Relaxed structures from a DFT study of CH3 adsorbed on Al-terminated RuAl(100) precovered with 14.9 F per nm²

They can include metastable forms and reference structures, such as a clean host or a free molecule. Learned potentials proposed many of the starting structures, and made any amorphous part.

A slab (Al48CF16H3Ru36), relaxed in rev-vdW-DF2 with the first 48 atoms held:
104
Lattice="10.7907 0 0 -4.1503 9.9606 0 0 0 25" pbc="T T F"
Al 0 0 6
Al 4.15 0.83 6
Al 8.3 1.66 6
Al 1.66 2.49 6
Al 5.81 3.32 6
Al -0.83 4.15 6
Al 3.32 4.98 6
Al 7.471 5.81 6
Al 0.83 6.64 6
Al 4.98 7.471 6
Al -1.66 8.3 6
Al 2.49 9.131 6
Ru 2.075 0.415 7.496
Ru 6.225 1.245 7.496
Ru -0.415 2.075 7.496
Ru 3.735 2.905 7.496
Ru 7.886 3.735 7.496
Ru 1.245 4.565 7.496
Ru 5.395 5.395 7.496
Ru -1.245 6.225 7.496
Ru 2.905 7.056 7.496
Ru 7.055 7.886 7.496
Ru 0.415 8.716 7.496
Ru 4.565 9.546 7.496
Al 0 0 8.993
Al 4.15 0.83 8.993
Al 8.3 1.66 8.993
Al 1.66 2.49 8.993
Al 5.81 3.32 8.993
Al -0.83 4.15 8.993
Al 3.32 4.98 8.993
Al 7.471 5.81 8.993
Al 0.83 6.64 8.993
Al 4.98 7.471 8.993
Al -1.66 8.3 8.993
Al 2.49 9.131 8.993
Ru 2.075 0.415 10.489
Ru 6.225 1.245 10.489
Ru -0.415 2.075 10.489
Ru 3.735 2.905 10.489
Ru 7.886 3.735 10.489
Ru 1.245 4.565 10.489
Ru 5.395 5.395 10.489
Ru -1.245 6.225 10.489
Ru 2.905 7.056 10.489
Ru 7.055 7.886 10.489
Ru 0.415 8.716 10.489
Ru 4.565 9.546 10.489
Al 4.147 0.836 11.94
Al 1.625 2.469 11.941
Al -0.787 4.171 11.885
Al 7.463 5.811 11.94
Al 4.987 7.512 11.941
Al 2.488 9.083 11.885
Al 10.716 0.05 12.032
Al 8.277 1.676 11.959
Al 5.829 3.307 12.04
Al 3.307 4.989 12.025
Al 0.879 6.607 12.039
Al -1.619 8.273 11.995
Ru 2.072 0.419 13.408
Ru -1.252 6.134 13.445
Ru 7.051 7.887 13.408
Ru 0.496 8.757 13.445
Ru 6.212 1.067 13.482
Ru -0.51 2.238 13.514
Ru 3.66 2.86 13.453
Ru 8.044 3.816 13.481
Ru 1.238 4.431 13.532
Ru 5.408 5.482 13.453
Ru 3.026 7.113 13.531
Ru 4.378 9.571 13.514
Al 5.842 3.299 14.81
Al 10.749 0.028 14.883
Al 0.871 6.613 14.93
Al -1.646 8.291 14.882
Al 4.037 0.722 15.225
Al 1.604 2.287 15.244
Al 3.356 4.957 15.198
Al 7.527 5.957 15.225
Al 5.147 7.601 15.243
Al 8.176 1.744 15.28
Al -0.797 4.117 15.676
Al 2.534 9.115 15.676
F 4.791 3.998 16.069
F 0.764 0.96 16.225
F 6.829 2.643 16.181
F -2.394 7.298 16.2
F 1.331 7.83 16.25
F 6.049 8.886 16.226
F -1.017 9.363 16.2
F 3.123 1.952 16.27
F -0.074 5.721 16.251
F 6.039 6.327 16.269
F 5.415 0.352 16.371
F 7.863 0.373 16.445
F 9.322 2.559 16.444
F 0.791 3.443 16.394
F 8.399 4.827 16.37
F 3.766 7.907 16.393
C 2.829 5.309 17.111
H 1.953 5.894 17.393
H 2.736 4.304 17.547
H 3.722 5.78 17.547

A slab (Al48CF16H3Ru36), relaxed in rev-vdW-DF2 with the first 48 atoms held:
104
Lattice="10.7907 0 0 -4.1503 9.9606 0 0 0 25" pbc="T T F"
Al 0 0 6
Al 4.15 0.83 6
Al 8.3 1.66 6
Al 1.66 2.49 6
Al 5.81 3.32 6
Al -0.83 4.15 6
Al 3.32 4.98 6
Al 7.471 5.81 6
Al 0.83 6.64 6
Al 4.98 7.471 6
Al -1.66 8.3 6
Al 2.49 9.131 6
Ru 2.075 0.415 7.496
Ru 6.225 1.245 7.496
Ru -0.415 2.075 7.496
Ru 3.735 2.905 7.496
Ru 7.886 3.735 7.496
Ru 1.245 4.565 7.496
Ru 5.395 5.395 7.496
Ru -1.245 6.225 7.496
Ru 2.905 7.056 7.496
Ru 7.055 7.886 7.496
Ru 0.415 8.716 7.496
Ru 4.565 9.546 7.496
Al 0 0 8.993
Al 4.15 0.83 8.993
Al 8.3 1.66 8.993
Al 1.66 2.49 8.993
Al 5.81 3.32 8.993
Al -0.83 4.15 8.993
Al 3.32 4.98 8.993
Al 7.471 5.81 8.993
Al 0.83 6.64 8.993
Al 4.98 7.471 8.993
Al -1.66 8.3 8.993
Al 2.49 9.131 8.993
Ru 2.075 0.415 10.489
Ru 6.225 1.245 10.489
Ru -0.415 2.075 10.489
Ru 3.735 2.905 10.489
Ru 7.886 3.735 10.489
Ru 1.245 4.565 10.489
Ru 5.395 5.395 10.489
Ru -1.245 6.225 10.489
Ru 2.905 7.056 10.489
Ru 7.055 7.886 10.489
Ru 0.415 8.716 10.489
Ru 4.565 9.546 10.489
Al 4.16 0.857 11.881
Al 1.632 2.481 11.933
Al 7.436 5.791 11.94
Al 4.977 7.488 11.872
Al 8.314 1.625 12.001
Al 5.745 3.376 12.01
Al -0.84 4.102 11.956
Al 3.284 4.957 11.99
Al 0.847 6.671 12.02
Al -1.677 8.317 12.019
Al 2.536 9.117 11.975
Al -4.024 9.957 12.041
Ru 6.185 1.232 13.382
Ru 7.863 3.736 13.415
Ru -1.294 6.142 13.424
Ru 0.443 8.826 13.432
Ru 4.693 9.477 13.446
Ru -0.373 2.033 13.487
Ru 3.61 2.852 13.501
Ru 1.173 4.537 13.451
Ru 5.303 5.582 13.507
Ru 3.014 7.073 13.492
Ru 6.976 7.771 13.479
Ru 2.384 0.584 13.661
Al 5.749 3.352 14.848
Al 8.304 1.659 14.879
Al 0.773 6.693 14.891
Al -1.627 8.184 14.918
Al 2.622 9.191 15.118
Al -1.088 4.055 15.23
Al 3.073 5.022 15.236
Al -3.829 9.894 15.206
Al 1.398 2.621 15.333
Al 7.332 5.615 15.252
Al 4.952 7.379 15.677
Al 3.976 0.796 15.948
F 7.524 0.624 16.125
F 5.174 2.163 16.117
F -0.415 7.449 16.125
F 8.864 2.708 16.243
F 6.469 4.264 16.233
F 1.734 5.967 16.228
F 5.655 9.076 16.189
F 1.16 9.493 16.171
F 2.738 3.503 16.287
F 0.294 3.791 16.336
F -1.98 5.291 16.297
F -2.635 8.816 16.259
F 0.678 1.292 16.402
F 4.237 5.775 16.41
F 6.512 6.761 16.439
F 3.424 8.107 16.389
C 3.291 0.751 17.782
H 2.534 1.502 18.041
H -1.248 9.725 18.064
H 4.188 0.956 18.394

A slab (Al48CF16H3Ru36), relaxed in rev-vdW-DF2 with the first 48 atoms held:
104
Lattice="10.7907 0 0 -4.1503 9.9606 0 0 0 25" pbc="T T F"
Al 0 0 6
Al 4.15 0.83 6
Al 8.3 1.66 6
Al 1.66 2.49 6
Al 5.81 3.32 6
Al -0.83 4.15 6
Al 3.32 4.98 6
Al 7.471 5.81 6
Al 0.83 6.64 6
Al 4.98 7.471 6
Al -1.66 8.3 6
Al 2.49 9.131 6
Ru 2.075 0.415 7.496
Ru 6.225 1.245 7.496
Ru -0.415 2.075 7.496
Ru 3.735 2.905 7.496
Ru 7.886 3.735 7.496
Ru 1.245 4.565 7.496
Ru 5.395 5.395 7.496
Ru -1.245 6.225 7.496
Ru 2.905 7.056 7.496
Ru 7.055 7.886 7.496
Ru 0.415 8.716 7.496
Ru 4.565 9.546 7.496
Al 0 0 8.993
Al 4.15 0.83 8.993
Al 8.3 1.66 8.993
Al 1.66 2.49 8.993
Al 5.81 3.32 8.993
Al -0.83 4.15 8.993
Al 3.32 4.98 8.993
Al 7.471 5.81 8.993
Al 0.83 6.64 8.993
Al 4.98 7.471 8.993
Al -1.66 8.3 8.993
Al 2.49 9.131 8.993
Ru 2.075 0.415 10.489
Ru 6.225 1.245 10.489
Ru -0.415 2.075 10.489
Ru 3.735 2.905 10.489
Ru 7.886 3.735 10.489
Ru 1.245 4.565 10.489
Ru 5.395 5.395 10.489
Ru -1.245 6.225 10.489
Ru 2.905 7.056 10.489
Ru 7.055 7.886 10.489
Ru 0.415 8.716 10.489
Ru 4.565 9.546 10.489
Al -0.83 4.15 11.889
Al 2.49 9.13 11.889
Al 10.787 0.003 12.035
Al 4.177 0.848 11.951
Al 8.343 1.632 11.99
Al 1.666 2.522 11.951
Al 5.876 3.278 12.011
Al 3.256 5.025 12.011
Al 7.461 5.779 11.951
Al 0.788 6.669 11.99
Al 4.955 7.45 11.951
Al -1.656 8.298 12.036
Ru 3.748 2.924 13.403
Ru 5.386 5.381 13.406
Ru 2.127 0.493 13.463
Ru 6.305 1.126 13.478
Ru -0.358 2.179 13.482
Ru 8.03 3.703 13.484
Ru 1.105 4.593 13.478
Ru -1.308 6.123 13.468
Ru 2.82 7.176 13.484
Ru 7.006 7.812 13.477
Ru 0.491 8.809 13.483
Ru 4.496 9.448 13.468
Al 5.851 3.296 14.883
Al 3.283 5.008 14.883
Al -1.785 8.398 14.95
Al -4.011 9.882 14.952
Al 4.209 1.034 15.195
Al 8.451 1.537 15.182
Al 1.826 2.622 15.196
Al 7.304 5.683 15.204
Al 0.658 6.733 15.184
Al 4.926 7.268 15.204
Al -0.841 4.11 15.635
Al 2.455 9.105 15.635
F 9.765 0.599 16.158
F 5.116 2.312 16.208
F 2.657 3.951 16.209
F 6.451 4.363 16.212
F 4.036 5.973 16.212
F -0.714 7.585 16.159
F 7.267 0.723 16.34
F 2.777 1.467 16.286
F 0.411 2.862 16.326
F 0.361 5.327 16.341
F -2.075 5.37 16.312
F 6.37 6.858 16.301
F 4.093 8.451 16.311
F 0.821 9.781 16.327
F 8.758 2.902 16.379
F 1.8 7.54 16.381
C -2.838 9.235 16.726
H 0.928 0.234 17.101
H -1.804 9.249 17.1
H -3.375 8.427 17.233

A slab (Al48CF16H3Ru36), relaxed in rev-vdW-DF2 with the first 48 atoms held:
104
Lattice="10.7907 0 0 -4.1503 9.9606 0 0 0 25" pbc="T T F"
Al 0 0 6
Al 4.15 0.83 6
Al 8.3 1.66 6
Al 1.66 2.49 6
Al 5.81 3.32 6
Al -0.83 4.15 6
Al 3.32 4.98 6
Al 7.471 5.81 6
Al 0.83 6.64 6
Al 4.98 7.471 6
Al -1.66 8.3 6
Al 2.49 9.131 6
Ru 2.075 0.415 7.496
Ru 6.225 1.245 7.496
Ru -0.415 2.075 7.496
Ru 3.735 2.905 7.496
Ru 7.886 3.735 7.496
Ru 1.245 4.565 7.496
Ru 5.395 5.395 7.496
Ru -1.245 6.225 7.496
Ru 2.905 7.056 7.496
Ru 7.055 7.886 7.496
Ru 0.415 8.716 7.496
Ru 4.565 9.546 7.496
Al 0 0 8.993
Al 4.15 0.83 8.993
Al 8.3 1.66 8.993
Al 1.66 2.49 8.993
Al 5.81 3.32 8.993
Al -0.83 4.15 8.993
Al 3.32 4.98 8.993
Al 7.471 5.81 8.993
Al 0.83 6.64 8.993
Al 4.98 7.471 8.993
Al -1.66 8.3 8.993
Al 2.49 9.131 8.993
Ru 2.075 0.415 10.489
Ru 6.225 1.245 10.489
Ru -0.415 2.075 10.489
Ru 3.735 2.905 10.489
Ru 7.886 3.735 10.489
Ru 1.245 4.565 10.489
Ru 5.395 5.395 10.489
Ru -1.245 6.225 10.489
Ru 2.905 7.056 10.489
Ru 7.055 7.886 10.489
Ru 0.415 8.716 10.489
Ru 4.565 9.546 10.489
Al 8.339 1.631 11.936
Al -0.826 4.15 11.874
Al 7.473 5.771 11.95
Al 0.789 6.665 11.935
Al 4.943 7.457 11.95
Al 2.489 9.135 11.874
Al 4.149 0.822 11.993
Al 1.654 2.486 11.993
Al 5.896 3.291 11.992
Al 3.26 5.048 11.992
Al 0.028 0.018 12.057
Al -1.654 8.334 12.058
Ru 3.777 2.968 13.343
Ru -0.456 2.172 13.449
Ru 5.387 5.383 13.415
Ru 6.992 7.79 13.414
Ru 0.521 8.714 13.45
Ru 6.368 1.154 13.456
Ru 8.046 3.702 13.49
Ru 1.105 4.663 13.456
Ru -1.293 6.099 13.511
Ru 2.812 7.192 13.491
Ru 4.468 9.452 13.511
Ru 2.169 0.556 13.798
Al 5.856 3.266 14.866
Al 3.253 5.003 14.866
Al -1.782 8.248 14.905
Al 6.639 9.827 14.905
Al 4.362 0.917 14.975
Al 1.661 2.721 14.975
Al 7.272 5.623 15.249
Al 4.884 7.216 15.249
Al 8.49 1.513 15.254
Al 0.621 6.76 15.256
Al -0.873 4.268 15.665
Al 2.615 9.136 15.664
F 4.931 2.286 16.116
F 2.701 3.775 16.117
F -3.159 8.75 16.108
C 2.41 0.923 16.238
F 0.371 3.005 16.244
F 6.447 4.248 16.246
F 3.932 5.925 16.246
F 0.971 9.8 16.245
F 9.932 0.666 16.251
F 8.768 2.955 16.343
F 6.3 6.751 16.319
F 1.845 7.57 16.345
F -0.715 7.763 16.253
F -2.14 5.419 16.429
F 4.166 8.41 16.428
F 7.388 0.731 16.479
F 0.324 5.44 16.48
H 2.85 0.037 16.712
H 1.422 0.981 16.712
H 2.969 1.768 16.673

A slab (Al48F16Ru36), relaxed in rev-vdW-DF2 with the first 48 atoms held:
100
Lattice="10.7907 0 0 -4.1503 9.9606 0 0 0 25" pbc="T T F"
Al 0 0 6
Al 4.15 0.83 6
Al 8.3 1.66 6
Al 1.66 2.49 6
Al 5.81 3.32 6
Al -0.83 4.15 6
Al 3.32 4.98 6
Al 7.471 5.81 6
Al 0.83 6.64 6
Al 4.98 7.471 6
Al -1.66 8.3 6
Al 2.49 9.131 6
Ru 2.075 0.415 7.496
Ru 6.225 1.245 7.496
Ru -0.415 2.075 7.496
Ru 3.735 2.905 7.496
Ru 7.886 3.735 7.496
Ru 1.245 4.565 7.496
Ru 5.395 5.395 7.496
Ru -1.245 6.225 7.496
Ru 2.905 7.056 7.496
Ru 7.055 7.886 7.496
Ru 0.415 8.716 7.496
Ru 4.565 9.546 7.496
Al 0 0 8.993
Al 4.15 0.83 8.993
Al 8.3 1.66 8.993
Al 1.66 2.49 8.993
Al 5.81 3.32 8.993
Al -0.83 4.15 8.993
Al 3.32 4.98 8.993
Al 7.471 5.81 8.993
Al 0.83 6.64 8.993
Al 4.98 7.471 8.993
Al -1.66 8.3 8.993
Al 2.49 9.131 8.993
Ru 2.075 0.415 10.489
Ru 6.225 1.245 10.489
Ru -0.415 2.075 10.489
Ru 3.735 2.905 10.489
Ru 7.886 3.735 10.489
Ru 1.245 4.565 10.489
Ru 5.395 5.395 10.489
Ru -1.245 6.225 10.489
Ru 2.905 7.056 10.489
Ru 7.055 7.886 10.489
Ru 0.415 8.716 10.489
Ru 4.565 9.546 10.489
Al 4.98 7.465 11.892
Al 4.152 0.859 11.963
Al 8.362 1.619 11.985
Al 1.644 2.48 11.954
Al 5.752 3.367 11.995
Al -0.856 4.095 11.969
Al 3.276 4.998 11.998
Al 7.431 5.8 11.973
Al 0.841 6.639 11.989
Al -1.683 8.327 12.038
Al 2.547 9.151 11.963
Al -4.071 9.953 11.995
Ru 6.272 1.27 13.392
Ru 7.848 3.709 13.424
Ru 1.157 4.538 13.445
Ru -1.294 6.16 13.425
Ru 0.49 8.739 13.402
Ru -0.369 2.013 13.507
Ru 3.65 2.944 13.466
Ru 5.312 5.502 13.493
Ru 2.975 7.138 13.48
Ru 6.958 7.827 13.512
Ru 4.709 9.432 13.498
Ru 2.179 0.521 13.585
Al 8.327 1.626 14.947
Al 5.736 3.281 14.929
Al 0.763 6.67 14.91
Al -1.573 8.251 14.931
Al 4.324 0.852 15.003
Al -1.08 4.044 15.214
Al 3.083 5.07 15.196
Al 7.343 5.611 15.227
Al 2.569 9.305 15.197
Al 1.464 2.634 15.308
Al -3.774 9.918 15.352
Al 4.997 7.488 15.646
F -0.393 7.434 16.13
F 7.533 0.655 16.248
F 4.905 2.171 16.178
F 6.466 4.246 16.25
F 1.776 5.997 16.229
F 1.034 9.628 16.194
F 8.891 2.719 16.269
F 2.758 3.566 16.25
F 0.319 3.802 16.296
F -1.977 5.283 16.276
F 4.286 5.855 16.314
F -2.517 8.874 16.333
F 6.549 6.785 16.393
F 3.419 8.151 16.358
F 5.723 9.126 16.354
F 0.878 1.338 16.484
